r²SCAN predicts that W segregant at the Σ3 (111)[1-10] STGB in bcc Mo (solute at the most compressed Mo site of the GB, 1 atom per 0.69 nm²) (remark: this method missed its lab check) has a segregation energy ΔE_seg from a bulk Mo substitutional site (negative if bound) of 0.10 eV.